Simulation summary

Cu$_5$InGe (P4/mmm); LDA; DOS within ~0.2 eV of E$_F$: 0.338 states/eV per atom